First-principles data

| Compound | Space group | Case | Functional | Remark | Result | lab value |
|---|---|---|---|---|---|---|
| tetragonal GeIn2N4Zn | I-4 | - | LDA | - | formation energy from the elements -0.36 eV atom⁻¹ | - |
| monoclinic Bi2Te5 | C2/m | - | MACE-MPA-0+D3(BJ) (machine-learned potential) | doubtful: it relaxed to a cell whose proportions differ from the given one's by over 8% | max. Γ phonon freq. (computed cell) 127.7 1/cm | - |
| HfRu2P2 | I4/mmm | - | HSE | - | cell volume per atom 14.3 Å³/atom | - |
| Pt4Si3Ge | R3m | - | GGA-PBEsol | doubtful | density of states within about 0.2 eV of the Fermi energy 0.194 states/eV per atom | - |
| tetragonal HfO2 | - | +3% biaxial strain in (110), no Poisson relaxation | HSE | - | theoretical minimum vertical band gap 6.348 eV | unstrained HfO2 (phase not stated): smallest direct gap 5.9 eV |
| TaAl | Cmmm | - | PET-OMAD-S (machine-learned potential) | doubtful | bulk modulus K 159 GPa | - |
| tetragonal CuFSrTe | P4/nmm | uniaxial [100] strain of +1.2% | r2SCAN+SOC | - | E(ε) − E(0) 0.797 meV atom⁻¹; uniaxial stress σ (positive in tension) 1.024 GPa | - |
| rhombohedral AgOSeY | R-3m | - | LDA | - | hole conductivity effective mass (directional harmonic mean) 0.946 m_0 | - |